Calculated properties

[r²SCAN+U] Li2MnVF6 (R3): largest atomic moment = 4.23 μB, magnetisation = 0.00 T, lead of parallel spins over the best other order = -43.6 meV per magnetic atom
[r²SCAN+U] monoclinic Co₂VO₅ (C2/c): energy of formation = -1.68 eV/atom
[DFT-HSE06] rhombohedral TlLuS₂ (R3̄m): computed band gap = 1.72 eV
[DFT-PBE] cubic HoIn₃ (Pm3̄m) (remark: 4f moments left out): net moment = 0.00 μB/atom